Compound	Symmetry	System	Method	Remark	Result	experiment
InAl2AsP2	P3m1	-	PET-MAD-S 1.6 (machine-learned potential)	-	bulk modulus 70 GPa	-
YLuH4	P4/mmm	1:1 superlattice	r2SCAN meta-GGA	-	resistivity ρ at 300 K 16.0 uOhm cm	-
BaNiF6	R-3m	-	r2SCANh	-	computed band-gap energy 3.31 eV	-
Na2YScSe2S2	P2/m	-	MACE-MPA-0 (machine-learned potential)	-	V/N 23.5 A^3/atom	-
BaNi4O8	R-3m	-	DFT (PBEsol)	-	ΔH_f -1.19 eV per atom	-
CsMg4Bi3	P4/mmm	-	DFT (PBEsol)	-	m_e* 0.33 m0	-
Al2PSb	P3m1	-	PET-OMat-S (machine-learned potential)	-	lattice thermal conductivity (κ_xx + κ_yy + κ_zz)/3 at 300 K 25.81 W m-1 K-1; κ_lat ⊥ c at 300 K 29.34 W m-1 K-1; c-axis lattice thermal conductivity at 300 K 18.74 W m-1 K-1; direction-averaged lattice contribution to the thermal conductivity at 300 K with every element isotopically pure 26.21 W m-1 K-1	-
MoPd6Zn	P4/mmm	-	DFT (PBEsol)	-	V/N 14.4 A^3/atom	-
Hf8In	I4/mmm	-	r2SCAN meta-GGA	-	density of states within about 0.4 eV of the Fermi energy 0.941 states/eV per atom; maximum zone-centre phonon frequency ω_max of the modelled cell 143.7 cm⁻¹	-
Ba4SbICl4	Cm	+1.5% uniaxial strain along [010]	HSE06 hybrid DFT	-	computed minimum direct energy gap 2.398 eV	-
L12 TiRh3	-	-3% strain applied along the [001] axis	WC	-	computed band-gap energy 0.00 eV	unstrained TiRh3 (Pm-3m): band gap 0 eV (a metal, no gap)
BaLu2O3	P-3m1	-	HSEsol+SOC	-	bulk modulus 74 GPa	-
NbNi3Si4	R3	-	r2SCAN meta-GGA	-	V/N 12.6 A^3/atom	-
Pt2NiSi6	P-3m1	-	DFT (PBEsol)	-	bulk modulus 162 GPa	-
BaCdIn3	I-4m2	-	DFT (PBEsol)	-	bulk modulus 42 GPa	-
RbCa2BO3Br2	R32	-	DFT (PBEsol)	-	computed band-gap energy 4.04 eV	-
Ag2SnS2Te	Imm2	-	SCAN	doubtful: it includes the strain energy of another functional's geometry	ΔH_f -0.22 eV per atom	-
Ag2ScInBr6	R3	-	DFT (PBEsol)	-	lowest zone-center optical phonon frequency (negative if imaginary) 32.52 cm⁻¹; direction-averaged optical dielectric constant 5.631; n_∞ (orientational average) 2.373	-
Pt3Pd	I4/mmm	-	rMS-RPBEl	-	density of states within about 0.2 eV of the Fermi energy 1.730 states/eV per atom; average band velocity magnitude at E_F 3.278 10⁵ m/s	-
NaAuC2	P4/mmm	-	DSH	-	computed band-gap energy 2.80 eV	-
Sc2AuZn	P4/mmm	-	DFT (PBEsol)	without LO-TO splitting	top zone-centre optical mode 233 cm⁻¹	-
Ti6Al3C2N	Cm	-2.4% (010) biaxial strain	MACE-MPA-0 (machine-learned potential)	-	V/N 13.2 A^3/atom	-
Ta3Mo3Pt2	R32	-	DFT (PBEsol)	-	density of states within about 0.4 eV of the Fermi energy 1.004 states/eV per atom; isotropic shear modulus μ (Hill approximation) 108.7 GPa; E_VRH 286.8 GPa; maximum zone-centre phonon frequency ω_max of the modelled cell 270.7 cm⁻¹; ν (Hill average) 0.319; longitudinal wave velocity of the polycrystalline aggregate 5.093 km/s	-
GaBP2	R3m	+3% (0001) biaxial strain	HSE06 hybrid DFT	-	computed band-gap energy 1.51 eV	-
Sr3AlO	Pm-3m	at the lattice parameters of Sr3InO	DFT-LDA	-	lowest zone-center optical phonon frequency (negative if imaginary) 83.12 cm⁻¹	-
Y3AlHf2N4	Cm	-	PET-OMAD-S (machine-learned potential)	doubtful: it includes the strain energy of another functional's geometry	ΔH_f -1.39 eV per atom	-
PS	C2/c	P = 2 GPa	HSE06+D3	-	computed minimum direct energy gap 2.758 eV	-
Sr4PbO5	I4	-	TM	doubtful	reciprocal of the direction-averaged inverse hole effective mass 0.752 m0	-
Ti6BSb2	P-62m	-	rev-vdW-DF2	-	V/N 16.5 A^3/atom	-
NaBC	P63/mmc	+1.5% (0001) biaxial strain	r2SCAN meta-GGA	-	(0001) out-of-plane strain -0.081 %	-
BeZnGe2As4	I-4	-	PBEsol+D3(BJ)	-	ΔH_f -0.09 eV per atom	-
AlTlBi2	I-42d	-	SevenNet-0 (machine-learned potential)	-	bulk modulus 29 GPa	-